According to LDA, the Ge5Si (100) surface (Imm2) (8.0 Å slab, dangling bonds saturated with H) has an ionization potential of 4.14 eV.